First-principles data

Task: estimate the r2SCAN result for Co5Rh (C2/m).
Answer: elastic modulus c44 151 GPa, elastic modulus c55 108 GPa, elastic modulus c66 149 GPa, elastic modulus c15 -54.6 GPa, elastic modulus c25 -5.4 GPa and elastic modulus c35 59.5 GPa

Q: What does r²SCAN+rVV10 give for F₂I₄Rb₂Ti (C2/m)?
A: The 4p orbital population per Rb atom (occupied states) is 6.0, the VBM-referenced center of mass of the occupied Rb 4p partial DOS is -10.17 eV, the 3d orbital population per Ti atom (occupied states) is 2.2, the VBM-referenced center of mass of the occupied Ti 3d partial DOS is -3.57 eV, the 5p orbital population per I atom (occupied states) is 5.4 and the VBM-referenced center of mass of the occupied I 5p partial DOS is -1.50 eV.

Task: estimate the r²SCAN+U+rVV10 result for Cl₄CsI₃Mo₃ (P-31c).
Answer: Pugh's ductility index (B/G) 2.06, longitudinal wave speed c_L 2.16 km s⁻¹, shear sound velocity 1.17 km s⁻¹, Debye velocity 1.31 km s⁻¹, Debye temp. 121 K and glass limit of κ_lat 0.24 W/m·K

Q: What does r2SCAN give for CeFe₂Ge₂ (I4/mmm) (remark: metallic, and in good metals electrons carry most of the heat)?
A: The Pugh's ductility index (B/G) is 1.91, the longitudinal wave speed c_L is 4.86 km s⁻¹, the shear sound velocity is 2.70 km s⁻¹, the Debye velocity is 3.00 km s⁻¹, the Debye temp. is 344 K and the glass limit of κ_lat is 0.84 W/m·K.